PW6B95-D3(BJ)//ωB97X-D3(BJ) predicts that an intermediate of the gas-phase ligand exchange MoO2Br2 + Al(N(CH3)2)3 → MoO2(N(CH3)2)Br + Al(N(CH3)2)2Br (singlet, with both the reactant and the product bonds) (remark: not checked against measurements) has a H − H(separated reactants) at 298 K of -127.2 kJ/mol.

PW6B95-D3(BJ)//ωB97X-D3(BJ) gives an intermediate complex in the ligand exchange MoOCl<sub>3</sub> + AlI<sub>3</sub> → MoOCl<sub>2</sub>I + AlClI<sub>2</sub> in the gas phase (doublet, with both the old and the new bonds) (remark: not checked against measurements) a H − H(separated reactants) at 298 K of -120.7 kJ/mol.

r²SCAN-D4//ωB97X-D3(BJ) predicts that the complex formed between RuF5 and SiCl3 prior to the gas-phase abstraction yielding RuF4 and SiCl3F (quintet) (remark: not checked against measurements) has a H − H(separated reactants) at 298 K of -82.3 kJ/mol.

r²SCAN-D4//ωB97X-D3(BJ) gives the product complex that precedes separation into SiCl<sub>2</sub>(CH<sub>3</sub>)(CH<sub>2</sub>CH<sub>2</sub>CH<sub>3</sub>) and SiCl(OSiH<sub>3</sub>)<sub>3</sub> in the vapor-phase SiCl<sub>3</sub>(CH<sub>2</sub>CH<sub>2</sub>CH<sub>3</sub>) + Si(CH<sub>3</sub>)(OSiH<sub>3</sub>)<sub>3</sub> reaction (singlet; second reactant: a molecular model of a methyl; surface modeled: a low-k organosilicate) (remark: not checked against measurements) a H − H(separated reactants) at 298 K of -25.3 kJ/mol.